Calculated properties

Formula & Space group & System & Theory & Substitution energy [eV] \\
\hline
ordered Sn$_{0.375}$Ge$_{0.3125}$Si$_{0.3125}$ & P3m1 & arsenic atom occupying a germanium lattice site (site 3 of 5), sublattice concentration 1/15 & PET-OMAD-S+D3(BJ) (machine-learned potential) & 0.1 \\